Calculated properties

HISS gives the hexagonal ZnKP (11-20) surface in P63/mmc (t_film = 6.1 Å) an electron affinity (EA) of 2.52 eV.
HSE06 gives a neutral gold-on-titanium antisite defect in tetragonal Au3Pd4Ti in I4/mmm (relative to the pure elements, supercell of 32 atoms) (remark: doubtful: it includes the strain energy of another functional's geometry) an E_form of 1.89 eV.
HSE06 gives the tetragonal PdYBC (100) surface in P4/nmm (t_film = 7.4 Å) (remark: doubtful: it includes the strain energy of another functional's geometry) a surface formation energy of 1.77 J/m^2.
rev-vdW-DF2 predicts that gold at the zinc position (12-fold site) in cubic Zn3Zr3N in Fd-3m (1 in every 12 substituted) (remark: doubtful: it includes the strain energy of another functional's geometry) has an energy of substitution of -0.51 eV.
r2SCAN predicts that tetragonal ZnMn2V in P4/mmm (remark: doubtful) has an electronic DOS in a window of about ±0.2 eV centered on the Fermi energy of 0.462 states/eV per atom, an avg. Fermi velocity v_F of 4.547 10⁵ m/s, a spin polarization near the Fermi level of 3.30 %, a G_VRH of 69.26 GPa, a Young's modulus E in the Hill approximation of 162.2 GPa and a C11 of 147.8 GPa.
PBEsol predicts that the orthorhombic MgBaSi (010) surface in Pnma (t_film = 11.9 Å) has an electron affinity (EA) of 2.93 eV.
r2SCAN+D4 predicts that rhombohedral CsLaSeTe in R3m has a V/N of 39.6 Å^3/atom.
HSE06 predicts that tetragonal AgIrCa2C in P4/mmm has an electronic DOS in a window of about ±0.4 eV centered on the Fermi energy of 0.288 states/eV per atom.
r2SCAN gives the tetragonal SnInAu2Ba (110) surface in P4/nmm (t_film = 7.3 Å) a theoretical E_gap of 0.00 eV.
r2SCAN gives UW3N8 in Pm-3m (remark: doubtful) a formation energy per atom of -0.13 eV per atom.
r2SCAN+SOC predicts that the (100) surface of Sn3Ge4 in C2/m (14.1 Å film, hydrogen-capped) has an electron affinity (EA) of 4.21 eV.
PBEsol predicts that the monoclinic Mo2W2V7 (100) surface in C2/m (t_film = 5.4 Å) has a surface formation energy of 3.47 J/m^2.
r2SCAN gives a neutral Pt vacancy (4-fold site) in Ca2Pt3NiGe4 in P-4m2 (30-atom cell, from the pure elements) an E_form of 1.58 eV.
OFR2 predicts that trigonal Al6GaInN8 in P3m1 (remark: doubtful: it includes the strain energy of another functional's geometry) has a formation energy per atom of -1.22 eV per atom.
PBEsol predicts that a (001) film of PdIn (about 10 Å thick, with Al for the outermost In) has an electronic DOS in a window of about ±0.2 eV centered on the Fermi energy of 0.298 states/eV per atom.
LDA gives Pt substituting for Ir in Ti2Ir2Au in P4/mbm (1 in 12) an electronic DOS in a window of about ±0.4 eV centered on the Fermi energy of 0.635 states/eV per atom.
HSEsol predicts that the monoclinic Ge5Si (110) surface in C2/m (hydrogen-terminated film, 7.6 Å thick) has a theoretical smallest direct gap of 2.476 eV.
r2SCAN gives orthorhombic Sc4Sb3S in Cmmm a V/N of 23.5 Å^3/atom.
r2SCAN+SOC gives a neutral carbon vacancy (site 1 of 2) in rhombohedral TaTiC in R3m (simulation box of 24 atoms) an electronic DOS in a window of about ±0.4 eV centered on the Fermi energy of 0.602 states/eV per atom.
HSE06 gives the (110) surface of Ti3Fe2Pd in P4/mmm (4.1 Å film) a theoretical E_gap of 0.00 eV.
PBEsol gives zirconium at the titanium position in tetragonal W2V5Ti in I4/mmm (1 in every 4 substituted) an energy of substitution of 0.70 eV.
HSE12 gives hexagonal Ir3Hf5 in P63/mcm an electronic DOS in a window of about ±0.4 eV centered on the Fermi energy of 0.635 states/eV per atom.
PBEsol gives hexagonal Ni4CaBaGe2 in P-6m2 a frequency of the lowest Γ-point optical mode (negative values denote imaginary frequencies) of 39.88 cm-1.
HSEsol gives a neutral sodium vacancy (site 2 of 3) in monoclinic VNa3Br6 in C2 (simulation box of 30 atoms) (remark: doubtful) a theoretical largest energy gap near the Fermi level of 0.901 eV.
r2SCAN predicts that the monoclinic HgCd3SeTe3 (010) surface in Cm (t_film = 4.5 Å) has an ionization energy of 5.61 eV.
N12 gives monoclinic RbCsHOCl in Cm (remark: doubtful) a directionally averaged hole effective mass (harmonic mean) of 2.502 m0.
MACE-MPA-0 (machine-learned potential) predicts that a neutral W vacancy (next to 4 Ti and 4 W) in TiTaW2 in P-3m1 (36-atom cell, from the pure elements) has an E_form of 3.61 eV.
rev-vdW-DF2 gives orthorhombic Al2GaRhSc3Ge2 in Amm2 an electronic DOS in a window of about ±0.4 eV centered on the Fermi energy of 0.353 states/eV per atom.
HSE06 gives orthorhombic AlRhIrCa2 in Imm2 a V/N of 20.4 Å^3/atom.
optB88-vdW gives Mg substituting for Ba (site 1 of 2) in BaTiO3 in C2221 (1 in 6) a theoretical largest energy gap near the Fermi level of 2.540 eV and a theoretical electronic gap between occupied and empty levels of 2.540 eV. In experiments on BaTiO3 (P4mm), the band gap is 3.3 eV (n-type).
MS-B86bl predicts that tetragonal Zn2PtPd3 in P4/mmm has a theoretical E_gap of 0.00 eV.
MACE-MPA-0 (machine-learned potential) gives a neutral magnesium vacancy (13-fold site) in hexagonal Ga2CuMg6 in P-62m (relative to the pure elements, supercell of 27 atoms) an E_form of 0.87 eV.